Calculated properties

With HSE06, we obtain for Na2CdSiSeS3 in P2, no. 3 a theoretical band gap of 3.29 eV.